First-principles data

Within r2SCAN, an In atom (bonded to 5 O; 3.17 Å from the defect) at an O vacancy holding one H (charge -1; as H on metal; the missing O was bonded to 2 Ga and 1 Zn; nearest metals Ga at 1.9 Å, Zn at 2.1 Å, Ga at 2.7 Å, Ga at 3.1 Å and Zn at 3.4 Å) in amorphous-phase InGaZnO4 (remark: such values missed their lab check, which had only other elements; a learned potential made the glass; it may ionize in a larger cell; metals trap two of the electrons, and in HSE06 such forms are almost never as stable as charge +1) is found to have a ¹¹⁵In nuclear quadrupole coupling constant (C_Q) of 143 MHz and a quadrupole asymmetry parameter η of 0.24.